Task: estimate the r2SCAN+rVV10 result for tetragonal Y4ScAg5 (101) in P4/mmm (film 10.3 angstroms in thickness).
Answer: E_vac − E_F 3.57 eV

Task: estimate the vdW-DF3-opt1 result for tetragonal ScRuIn (110) in I4mm (film 11.8 angstroms in thickness).
Answer: E_vac − E_F 4.32 eV

Q: What does PBEsol give for tetragonal MgTiCuIn (110) in P4mm (film 8.5 angstroms in thickness)?
A: The E_vac − E_F is 4.11 eV.

Task: estimate the r2SCAN result for tetragonal Zr4AuAg (110) in P4/mmm (film 9.2 angstroms in thickness).
Answer: E_vac − E_F 3.77 eV

Q: What does r2SCAN+D3(BJ) give for a sheet of monoclinic TiSn2TaS8 in P2/m (2-layer) (remark: doubtful)?
A: The E_vac − E_F is 5.80 eV.

Task: estimate the r2SCAN+rVV10 result for orthorhombic TaIr5 (010) in Cmmm (film 11.6 angstroms in thickness).
Answer: E_vac − E_F 5.08 eV

Q: What does WC give for tetragonal Cu2SiSe4 (101) in I-42m (film 18.9 angstroms in thickness)?
A: The E_vac − E_F is 5.54 eV.

Q: What does r2SCAN give for the (010) surface of TiV2WN2 in Imm2 (6.3 Å film)?
A: The E_vac − E_F is 3.87 eV.

Q: What does r2SCAN give for trigonal In2AlPAs2 (10-10) in P-3m1 (film 6.7 angstroms in thickness)?
A: The E_vac − E_F is 4.26 eV.

Task: estimate the r2SCAN result for tetragonal Mg5Pd4Sn (110) in P4/mmm (film 8.8 angstroms in thickness).
Answer: E_vac − E_F 4.01 eV

Q: What does HSE06 give for tetragonal YTi2Rh2 (100) in I4/mmm (film 6.3 angstroms in thickness)?
A: The E_vac − E_F is 3.79 eV.

Task: estimate the HSE03 result for tetragonal Mg3IrAu2 (110) in P4/mmm (film 11.0 angstroms in thickness).
Answer: E_vac − E_F 4.23 eV

Task: estimate the PBEsol result for monoclinic Sc2In2GaN5 (100) in C2/m (film 13.8 angstroms in thickness).
Answer: E_vac − E_F 5.21 eV

Q: What does HSE12 give for the (100) surface of Y5CS5 in C2/m (17.2 Å film)?
A: The E_vac − E_F is 2.96 eV.

Q: What does LDA give for monoclinic Sn5BiSe6 (010) in C2/m (film 12.4 angstroms in thickness)?
A: The E_vac − E_F is 4.00 eV.

Q: What does HSEsol give for orthorhombic TiV6Mo5 (010) in Cmmm (film 6.5 angstroms in thickness)?
A: The E_vac − E_F is 4.96 eV.

Q: What does PBEsol give for orthorhombic Hf2B3 (100) in Cmcm (film 5.2 angstroms in thickness)?
A: The E_vac − E_F is 4.60 eV.

Task: estimate the HSE06 result for hexagonal Nb2CuZn3 (10-10) in P6_3/mmc (film 8.7 angstroms in thickness).
Answer: E_vac − E_F 3.75 eV

Q: What does rVV10 give for a sheet of monoclinic TiMnS4 in P2/m (2-layer)?
A: The E_vac − E_F is 5.92 eV.

Q: What does MVS give for tetragonal TiBi2 (101) in I4/mcm (film 8.9 angstroms in thickness)?
A: The E_vac − E_F is 4.00 eV.

Task: estimate the HSE06 result for neutral As on the Ti site (AsTi) in a sheet of Ti2SiAsTe2 (24-atom supercell) (remark: doubtful).
Answer: E_vac − E_F 4.65 eV

Task: estimate the LDA result for tetragonal HfTiAuCu (110) in P4mm (film 11.6 angstroms in thickness).
Answer: E_vac − E_F 4.23 eV

Task: estimate the PBEsol result for tetragonal Ta5W (101) in P4/mmm (film 12.4 angstroms in thickness).
Answer: E_vac − E_F 3.90 eV

Task: estimate the BEEF-vdW result for a (11-20) film of RuCu (ca. 8 Å thick).
Answer: E_vac − E_F 4.68 eV